Calculated properties

* ordered Cd0.25Mg0.25Zn0.5Te in Pmm2, ε = +4.5% along [010], all other strain components zero: PBE+D3(BJ) energy difference ΔE with respect to the unstrained lattice 13.37 meV atom⁻¹, longitudinal stress in uniaxial tension (+) or compression (−) 2.815 GPa
* WCoCuAl in P4mm, +1% uniaxial strain along [100]: EAM (force field) energy difference ΔE with respect to the unstrained lattice 0.204 meV atom⁻¹, longitudinal stress in uniaxial tension (+) or compression (−) 0.484 GPa
* WSiC2 in Cm, uniaxially strained by -0.5% along [100]: PBEsol energy difference ΔE with respect to the unstrained lattice 0.306 meV atom⁻¹, longitudinal stress in uniaxial tension (+) or compression (−) -1.587 GPa
* SnWO5 in Cm, (001) plane strained biaxially by +1.5%, remaining dimensions unchanged: r2SCAN energy difference ΔE with respect to the unstrained lattice 5.451 meV atom⁻¹, mean in-plane stress σ_∥ (positive = tensile) 4.447 GPa
* In2Ga4As5Sb in P3m1, +2% uniaxial strain along [11-20], other dimensions held: r2SCAN energy difference ΔE with respect to the unstrained lattice 3.321 meV atom⁻¹, longitudinal stress in uniaxial tension (+) or compression (−) 2.131 GPa
* zinc-blende HgSe in F-43m, -1.2% biaxial strain in the (111) plane: PBE energy difference ΔE with respect to the unstrained lattice 2.092 meV atom⁻¹, mean in-plane stress σ_∥ (positive = tensile) -0.921 GPa
* SnSi2 in C2/m, ε = +2% along [001], all other strain components zero: GFN1-xTB (tight binding) energy difference ΔE with respect to the unstrained lattice 3.397 meV atom⁻¹, longitudinal stress in uniaxial tension (+) or compression (−) 2.116 GPa
* ordered In0.5Al0.5As in P3m1, uniaxially strained by +3.6% along [0001]: PBE (remark: doubtful: it includes the strain energy of another functional's geometry) energy difference ΔE with respect to the unstrained lattice 3.503 meV atom⁻¹
* ordered LiTa0.5Nb0.5O3 in C2, (001) plane strained biaxially by -2.25%, remaining dimensions unchanged: MACE-MPA-0 (machine-learned potential) energy difference ΔE with respect to the unstrained lattice 9.862 meV atom⁻¹, mean in-plane stress σ_∥ (positive = tensile) -5.809 GPa
* ordered W0.5Mo0.5O3 in Pmm2, (001) in-plane biaxial strain of -4.5%: SevenNet-0 (machine-learned potential) energy difference ΔE with respect to the unstrained lattice 64.80 meV atom⁻¹, mean in-plane stress σ_∥ (positive = tensile) -11.18 GPa
* B20 CoSi in P213, (111) in-plane biaxial strain of +0.8%: PET-OMat-S+D3(BJ) (machine-learned potential) energy difference ΔE with respect to the unstrained lattice 1.925 meV atom⁻¹, mean in-plane stress σ_∥ (positive = tensile) 3.590 GPa
* ordered Sn1.5Ge0.5SiN4 in Pm, (100) in-plane biaxial strain of +1%: PBE energy difference ΔE with respect to the unstrained lattice 1.944 meV atom⁻¹, mean in-plane stress σ_∥ (positive = tensile) 2.380 GPa
* Sr2GaTaO6 in I4/m, +1% biaxial strain in the (001) plane, other dimensions held: PBE energy difference ΔE with respect to the unstrained lattice 2.372 meV atom⁻¹, mean in-plane stress σ_∥ (positive = tensile) 3.278 GPa
* Fe2CoPd in P4/mmm, -3.6% biaxial strain in the (001) plane, other dimensions held: PBE (remark: doubtful) energy difference ΔE with respect to the unstrained lattice 40.87 meV atom⁻¹
* ScGa3N4 in Pm-3m, +0.5% biaxial strain in the (110) plane: PBEsol energy difference ΔE with respect to the unstrained lattice 0.662 meV atom⁻¹, mean in-plane stress σ_∥ (positive = tensile) 2.329 GPa
* tetragonal BaTiO3 in P4mm, (001) plane strained biaxially by +1%, remaining dimensions unchanged: rigid-ion Morse (force field) (remark: doubtful) energy difference ΔE with respect to the unstrained lattice 2.767 meV atom⁻¹, mean in-plane stress σ_∥ (positive = tensile) 3.363 GPa
* TlInN2 in P3m1, (10-10) in-plane biaxial strain of -1%: PET-MAD-S 1.6 (machine-learned potential) energy difference ΔE with respect to the unstrained lattice 1.801 meV atom⁻¹, mean in-plane stress σ_∥ (positive = tensile) -1.795 GPa
* YNbCoAu in Amm2, uniaxially strained by -0.75% along [001]: SevenNet-l3i5 (machine-learned potential) energy difference ΔE with respect to the unstrained lattice 0.086 meV atom⁻¹, longitudinal stress in uniaxial tension (+) or compression (−) -0.194 GPa
* ordered Ba0.5Sr0.5TiO3 in I4mm, +4.5% [001]/[100] shear strain: LDA (remark: doubtful) energy difference ΔE with respect to the unstrained lattice 9.645 meV atom⁻¹, shear stress 5.733 GPa
* Fe2Pt3Co3 in P4mm, +1.6% biaxial strain in the (001) plane: PBEsol (remark: doubtful) energy difference ΔE with respect to the unstrained lattice 5.641 meV atom⁻¹
* ordered Cd0.5Hg0.5Se0.5Te0.5 in Pmm2, +1.8% [001]/[010] shear strain: LDA energy difference ΔE with respect to the unstrained lattice 0.621 meV atom⁻¹, shear stress 0.364 GPa
* ordered Hg0.2Cd0.4Zn0.4S in R3m, (0001) plane strained biaxially by +3%, remaining dimensions unchanged: Stillinger-Weber (force field) energy difference ΔE with respect to the unstrained lattice 22.64 meV atom⁻¹, mean in-plane stress σ_∥ (positive = tensile) 5.037 GPa
* ordered Zr0.5Ti0.5O2 in I-4m2, (001) in-plane biaxial strain of +1.5%: WC energy difference ΔE with respect to the unstrained lattice 4.621 meV atom⁻¹, mean in-plane stress σ_∥ (positive = tensile) 3.930 GPa
* 2H-Si0.5Ge0.5, (11-20) in-plane biaxial strain of +2.4%: LDA energy difference ΔE with respect to the unstrained lattice 14.11 meV atom⁻¹, mean in-plane stress σ_∥ (positive = tensile) 4.433 GPa